Calculations on KCuZr2S4 (R-3m) with r2SCAN meta-GGA yield an energy of formation of -1.46 eV per atom.

Calculations on NaCaP (F-43m) with r2SCAN meta-GGA yield an energy of formation of -1.00 eV per atom.